DFT results

compound & functional & Al-F distance in the transition state (breaking bond) [Å] & magnitude of the transition state's imaginary frequency (rigid slab) [cm-1] & net Bader charge on the adsorbate in the transition state [e] & zero-point correction to the forward barrier [eV] \\
\hline
dissociation of adsorbed Al(C2H5)2F into adsorbed Al(C2H5)2 and F on the Al/Ir-terminated IrAl(110) surface & rev-vdW-DF2 & 3.01 & 70 & -0.21 & -0.07 \\
dissociation of adsorbed AlFI2 into adsorbed AlI2 and F on the Al/Ni-terminated NiAl(110) surface & rev-vdW-DF2 & 2.84 & 82 & -0.45 & -0.02 \\
surface decomposition of AlHF* to AlH* + F* on the Al termination of Al3Ti(110) & rev-vdW-DF2 & 2.68 & 94 & -1.03 & -0.03 \\
surface decomposition of AlF2I* to AlFI* + F* on the Al termination of Al3Ta(110) & rev-vdW-DF2 & 2.64 & 112 & -1.32 & -0.03 \\
the reaction AlF3* → AlF2* + F* on Mo(321) & rev-vdW-DF2 & 2.63 & 106 & -0.69 & -0.02 \\